RhH(CO)2* → Rh(CO)2* + H* on Al/Rh-terminated RhAl(110) / rev-vdW-DF2 / breaking Rh-H bond distance at the TS: 2.23 Å / ν‡ (magnitude of the imaginary frequency, fixed slab): 416 cm-1 / q_Bader(ads) at the TS: -1.16 e / ZPE difference between transition state and initial state: -0.06 eV